Crystal & Space group & System & Functional & Remark & VBM depth below vacuum [eV] & measured \\
\hline
CsNaHgTe2 & I-4m2 & (100) surface, 9.5 Å film & HSE06 hybrid DFT & - & 4.6 & - \\
(0 0 1)-oriented MgCuP surface & P4/nmm & 18.3 Å slab & DFT (PBEsol) & - & 2.9 & - \\
(1 0 0)-oriented Y3Sc2InN6 surface & C2/m & 10.0 Å slab & r2SCAN meta-GGA & - & 3.2 & - \\
(1 0 0)-oriented BaSrW2O8 surface & I-4m2 & 7.8 Å slab & HISS+SOC & - & 9.0 & - \\
marshite (copper(I) iodide) & - & (1 1 0) face, 10.5 Å slab & BLYP & - & 4.5 & CuI (F-43m): ionisation energy 6 eV (photoemission threshold) \\
RhNbO4 & - & (001) slab, ~13 Å thick, indexed on the ordered crystal's axes, outermost O replaced by S & TM & - & 5.8 & - \\
WMoS3Se & - & sheet & r2SCAN+rVV10 & doubtful & 5.7 & - \\
(11-20)-oriented BaReF6 surface & R-3m & 11.2 Å slab & r2SCAN+rVV10 & - & 5.9 & - \\
(11-20)-oriented BeZn4S3Te2 surface & R3m & 5.9 Å slab & HSE12s & - & 6.0 & - \\
(0 0 1)-oriented Bi2SSe2 surface & Pnma & 5.8 Å slab & HSE06 hybrid DFT & - & 5.6 & - \\
(1 0 0)-oriented Y2Ge3N4O3 surface & P-421m & 3.9 Å slab & r2SCAN meta-GGA & - & 4.9 & - \\
(11-20)-oriented ZnInAsSe surface & R3m & 4.2 Å slab & r2SCAN+SOC & - & 5.6 & - \\
(10-11)-oriented SrMg2As2 surface & P-3m1 & 16.9 Å slab & HSE06 hybrid DFT & - & 4.1 & - \\
ordered WSe0.5Te1.5 & Pmc21 & 2D sheet, 2-layer & DFT-LDA & doubtful & 4.6 & - \\
Li2MnTeO6 & C2 & (100) surface, 4.7 Å film & DFT (PBEsol) & - & 5.1 & - \\
Ca2MnI6 & - & neutral Mn-on-Ca antisite in a sheet, 36-atom cell & r2SCAN+rVV10 & - & 6.4 & - \\
Cs2TlSb & Imm2 & (100) surface, 9.2 Å film & DFT (PBEsol) & - & 2.0 & - \\
BiSbSeTe2 & R3m & 2D sheet, 1L & rSCAN & doubtful & 5.8 & - \\
SnZnSSe & P3m1 & 2D sheet, 3-layer & HISS & doubtful & 5.2 & - \\
(0 1 0)-oriented CdSiN2 surface & Pna21 & 13.3 Å slab & r2SCAN meta-GGA & - & 5.7 & - \\
BeHgS2 & Pmn21 & (010) surface, 22.9 Å film & DFT (PBEsol) & - & 5.5 & - \\
(1 0 0)-oriented Cd4HgS4Te surface & Imm2 & 6.4 Å slab & DFT (PBEsol) & - & 5.2 & - \\
(10-10)-oriented MgZn5Se4Te2 surface & P31m & 12.4 Å slab & DFT (PBEsol) & - & 5.6 & - \\
strontium zinc oxide (SrZnO2) & R-3m & (11-20) face, 5.7 Å slab & EV93 & - & 3.9 & - \\